First-principles data

Task: estimate the OFR2 result for CdAlInGeSbAs3 (P1).
Answer: mixing energy relative to CdIn2GeSbAs3 and CdAl2GeSbAs3 in the Cm structure -1.236 meV per atom